First-principles data

Formula & Symmetry & System & Functional & Remark & Result \\
\hline
BaPdAg$_2$In$_4$ & R$\bar{3}$m & Cu on the Pd site, 1 in 4 & BEEF-vdW & - & density of states within about 0.4 eV of the Fermi level 0.417 states/eV per atom \\
MgZrPd & P31m & neutral Mg vacancy defect, 27-atom cell, from the pure elements & r2SCAN+SOC & doubtful: it includes the strain energy of another functional's geometry & defect formation energy 0.3 eV \\